* Mn at the interface of a Σ7 (0001) twist bicrystal of hcp Ru, occupying Ru lattice sites, 0.75 solutes per nm²: PBEsol Mn impurity moment 2.53 μB